Computed values

Calculations on Ti<sub>6</sub>In<sub>2</sub>O(111) surface in Fm-3m, No. 225 (slab thickness = 19.1 Å) with HSE06 yield a calculated band-gap energy of 0.00 eV.